DFT results

At the r²SCAN shifted to the HSE06 gap level, trigonal CeF6Li2 [P-31m, No. 162] shows a n⊥c (λ = 589 nm) of 1.59 and a n (E ∥ c, λ = 589 nm) of 1.61.
At the r²SCAN+rVV10 shifted to the HSE06 gap level, orthorhombic ISTm [Pmmn, No. 59] shows a refractive index na at 589 nm of 2.35, a b-axis refractive index at 589 nm of 2.27 and a n (E ∥ c, λ = 589 nm) of 2.23.